First-principles data

NH4AgMoS4 (I-4), (100) slab, top layer S, then S and H
functional: r2SCAN+rVV10
theoretical band gap at the surface: 1.42 eV